DFT results

## PbO2 (C2/m), (110) surface, 8.8 Å film
MACE-MPA-0 (machine-learned potential) results
γ<sub>surf</sub>: 0.97 J/m2

## MgSeO3 (Pnma), (100) surface, 5.9 Å film
MACE-MPA-0 (machine-learned potential) results
γ<sub>surf</sub>: 0.54 J/m2

## HfMoN(100) surface (P4/nmm, no. 129), film thickness 9.5 Å
HSE06 hybrid DFT results
remark: doubtful: it includes the strain energy of another functional's geometry
γ<sub>surf</sub>: 3.28 J/m2

## RbAu<sub>2</sub>PSe<sub>4</sub>(100) surface (I222, no. 23), film thickness 12.8 Å
HSE06 hybrid DFT results
γ<sub>surf</sub>: 0.19 J/m2